Calculated properties

At the r2SCAN (on a learned potential's structures, which DFT didn't relax again where its forces were small, with any size correction from that potential's own relaxations) level, UMgBa₂O₆ (Fm3̄m) (ion: H, by: interstitial, directions: 3) shows a migration barrier for interstitial H in all three directions of 1.05 eV.
According to r2SCAN, TiRh2Cu (P42/mmc) has a volume of 13.4 Å³ per atom.
According to r2SCAN, double perovskite MgLa₂GeO₆ has an energy of formation of -3.12 eV per atom.
At the r2SCAN level, Zn₇Ir₈B₂ (I4/mmm) shows a computed band gap of 0.00 eV.
At the LDA level, ScCu4In (F-43m) shows a volume of 13.6 Å³ per atom.
According to r2SCAN, a (0001)-oriented Al₂Zr₄SrC₃ surface (P3̄m1) has a surface energy of 0.66 J/m².
At the r2SCAN level, a (110)-oriented Cr₂PdO₆ surface (P4₂/mnm) shows a work function of 6.47 eV.
At the HSE06 level, rocksalt scandium nitride shows a computed least direct gap of 2.00 eV. Experimentally, ScN (Fm-3m) has a smallest direct gap of 2.1 eV (rock-salt).
At the r2SCAN level, Mg2As2O7 (P21/c) shows a bulk modulus of 97 GPa.
According to r2SCAN, Zr2Nb3Si4 (P21/c) has a net moment of 0.00 μB per atom.
According to HSE06, ZnMgCaAs₂ (P3m1) has a net moment of 0.00 μB per atom.
According to r2SCAN, BiAgBa₂O₆ (Fm3̄m) has a density of 7.61 g/cm³, an energy above competing phases of 45 meV/atom, a cohesive energy of 4.28 eV/atom and a states at Fermi level of 0.25 per eV per atom.